We ran DFT (PBEsol) on ordered In0.8Ga0.2As (space group No. 82) and found that its K_0 is 58 GPa.
We ran MS1 on AuHf2N (space group No. 194) and found that its density of states within about 0.4 eV of the Fermi energy is 0.453 states/eV per atom.
We ran HSE12s on the (110) surface of Y5GaAl4 (space group P4/mmm) (5.0 Å film) (remark: doubtful: it includes the strain energy of another functional's geometry) and found that its specific surface energy is 1.11 J/m^2.
When the (110) surface plane of CuScSrTe3 (space group No. 63) (thickness t = 12.1 Å) is calculated with WC, the E_vac − E_CBM is 3.69 eV.